Computed values

| Formula | Case | Method | Remark | Length of the hop over the barrier [Å] | Largest net move of an atom of the glass in the hop over the barrier [Å] | Barrier of that single hop from its shallower side (at coarser settings) [eV] | Barrier of that single hop from its deeper side (at coarser settings) [eV] |
|---|---|---|---|---|---|---|---|
| regular-density glassy SiO₂ (structure created by bond switching) | one NO molecule, at the limiting aperture of a single model cell, centered 2.48 Å from the closest atom of the undeformed glass, with a nearest contact of 2.63 Å from diffusant O to network O | r2SCAN+rVV10 | the glass is a bond-switching model; the search can miss sites where the gas takes an electron or reacts | 3.3 | 0.1 | 0.02 | 0.32 |